1. low-density a-InGaZnO4 (ρ = 4.75 g/cm³), Zn atom (bonded to 4 O; 3.00 Å from the defect) at an O vacancy holding one H (charge -1; as H on metal; the missing O was bonded to 3 In; nearest metals In at 1.6 Å, In at 1.9 Å, In at 2.1 Å, Zn at 3.0 Å and Zn at 3.3 Å): HSE06 on r²SCAN geometries (remark: such values missed their lab check; a learned potential made the glass; it may ionize in a larger cell; metals trap two of the electrons, and in HSE06 such forms are almost never as stable as charge +1) electric quadrupole interaction constant C_Q(⁶⁷Zn) 26.9 MHz